DFT results

| compound | space group | system | functional | remark | result |
|---|---|---|---|---|---|
| PtAu2 | C2/m | +1.2% uniaxial strain along [100] | CHGNet 0.3.0 (machine-learned potential) | - | volume per atom 17 Å^3/atom |
| CsNbF$_{3}$ | Pm-3m | - | DFT (r2SCAN) | doubtful: the cells may be in different spin or electronic states, so their differences needn't come from the stated change | highest Γ-point phonon frequency of the simulation cell 425.4 cm-1 |